DFT results

## aqueous Si-N bond scission in Si(NH2)F2-NHSiH3 (a cluster representing silicon nitride) by H3PO4 in the presence of H3O⁺, 3 further explicit waters, etchant at 1 mol/L, its parts already together, associative path
ωB97M-V/SMD//B3LYP-D4 results
remark: this method missed its lab check; probably overstates the barrier, as another protonated group would leave first; ωB97M-V's Si-N barriers are far below those from measured etch rates
gas-phase electronic energy term in the Gibbs free energy barrier ΔG‡ at 25 °C: 63.3 kJ mol⁻¹
continuum solvation component of the Gibbs free energy barrier at 25 °C: 5.2 kJ mol⁻¹
zero-point vibrational energy (ZPVE) contribution to the Gibbs energy of activation at 25 °C: -10.1 kJ mol⁻¹
finite-temperature enthalpy correction to the Gibbs free energy barrier (without ZPVE) at 25 °C: 1.5 kJ mol⁻¹
entropy term (-TΔS) of the free energy barrier at 25 °C: -5.5 kJ mol⁻¹

## bare Ta(110) slab, surface Ta atom (bonded to H and 10 Ta; level with the adsorbate-free surface's top heavy atom) beside reacted AlMe2Cl (split into C2H5Al (on Ta), H (on Ta) and Cl (on Ta)), coverage 0.81 per nm²
RPBE ΔSCF on r²SCAN+rVV10 geometries results
remark: its lab check passed, but had no case like this; other products may be lower
Ta 4f7/2 core-level binding energy relative to EF (calibrated against one experimental peak): 21.84 eV
Ta 4f7/2 CLS relative to the substrate component: 0.28 eV

## Cu at the Σ19 (331)[1-10] symmetric tilt grain boundary in fcc Al, one solute atom per 0.87 nm²
r2SCAN meta-GGA results
remark: this method missed its lab check
min E_seg vs. substitutional solute in bulk Al (E_seg < 0: segregation favored): -0.35 eV

## reaction Cu(dmap)2* → Cu(dmap)* + dmap* on Al/Cu-terminated η2-CuAl(001) (axes b < c < a), dmap: 1-dimethylamino-2-propoxide
r²SCAN+rVV10//rev-vdW-DF2 results
remark: this method puts whole depositions too far uphill
reaction energy with each species adsorbed separately: -0.54 eV

## SiO2(101) (α-cristobalite, single SiOH: 4.9 nm⁻²), adsorbed product of the step O-SiH2(NEt2)* + O3 → O-SiH(NEt2)(OOOH)* (earlier: SiH2(NEt2)2 binds at O-H and loses NEt2 as HNEt2), coverage 0.61 per nm²
r²SCAN on r²SCAN+rVV10 geometries results
remark: the product may have lower forms
vacuum-level shift upon adsorption (vs. the adsorbate-free surface): -0.45 eV

## sphalerite-type AlN with Sr and Si occupying 8.33% and 8.33% of the cation sublattice, respectively, stress-free, one quasi-random Al40Sr4Si4N48 cell
HSE06 on r²SCAN+rVV10 geometries results
remark: this method missed its lab check
computed electronic band gap (counting any defect levels): 3.33 eV

## ZrN in Fm-3m, in compression along [110], other stresses relaxed
r2SCAN meta-GGA results
lateral strain ε_lat parallel to [001] at 12% axial shortening: 0.7 %
lateral strain ε_lat parallel to [001] at 14% axial shortening: 0.8 %
lateral strain ε_lat parallel to [001] at 16% axial shortening: 0.5 %
lateral strain ε_lat parallel to [001] at 18% axial shortening: 0.2 %
lateral strain ε_lat parallel to [001] at 20% axial shortening: -0.2 %

## AgCl(100), reaction Ag* + Cl* + Hhfac(g) → Ag(hfac)* + HCl(g) at a top Ag atom (originally bonded to 4 Cl), 1.81 nm² cell
ωB97M-V//r²SCAN+rVV10 results
remark: not checked against measurements; includes a rearrangement of the surface; the whole slab distorted, so it may not be the real surface
ΔE_uptake of the ligand: 1.03 eV